Nb4Mo3Pt in Pmmm was studied in WC, where its DOS within ~0.2 eV of EF equals 0.726 states/eV per atom.

Within r2SCAN, Mo4N3 in Cmmm is found to have a DOS within ~0.2 eV of EF of 0.458 states/eV per atom.

Within PBEsol+SOC, TiGe in P2_13 (constrained to the CrGe lattice) is found to have a DOS within ~0.2 eV of EF of 0.762 states/eV per atom.

Within HSEsol, YTaAs in I4/mmm ((001) in-plane biaxial strain of +0.75%) (remark: doubtful: the k-mesh, or the interpolation on it, may be too coarse) is found to have a DOS within ~0.2 eV of EF of 0.500 states/eV per atom.